Calculated properties

orthorhombic BiPd6Ca (Cmmm, orthorhombic) (atomic ordering with Cmmm symmetry) was studied in SevenNet-l3i5 (machine-learned potential), where its volume per atom equals 18 Å^3/atom. Within r²SCAN+D3(BJ), C10H4F2O2S (Pnma) (at 6 GPa) is found to have an orientationally averaged effective hole mass (harmonic average) of 2.476 m₀.